DFT results

Task: estimate the r2SCAN+rVV10 result for a Cl atom (bonded to 2 Ir of the surface) of reacted SiCl4 (split into Cl3Si (on Ir and O) and Cl (on Ir)) on Ir(111), with a quarter layer of O in fcc hollows (2×2) (coverage 0.98 per nm²) (remark: other products may be lower).
Answer: Cl(adsorbate)-Ir(surface) bond distance 2.44 Å and height above the topmost non-hydrogen atom of the adsorbate-free surface 0.8 Å